Computed values

When villiaumite (NaF) is calculated with PBE0@PBE, the calculated smallest direct gap is 9.025 eV. In experiments on it, the band gap is 11.5 eV (approximate). We ran PBEsol on EuBi3 in P4/mmm (+1.5% biaxial strain in the (001) plane) and found that its volume is 30.0 Å³/atom.